Simulation summary

[PBEsol] tetragonal Mn2Co5RhAl8 (space group I4/mmm): formation energy from the elements = -0.58 eV atom⁻¹
[rev-vdW-DF2] monoclinic In2BiO5 (space group C2/c), point defect Cl_O (next to 2 Bi and 2 In), 1 of 20 replaced (remark: doubtful: it includes the strain energy of another functional's geometry): substitutional energy = 1.07 eV